Simulation summary

With r2SCAN+rVV10, we obtain for BiInS₃ (bismuth indium sulfide) in P2₁/m, monoclinic a volume of 24.8 Å³ per atom.
Calculations on Tl₂BaO₂ (thallium barium oxide) in R3̄m, rhombohedral with DFT-r2SCAN yield a volume of 23.1 Å³ per atom.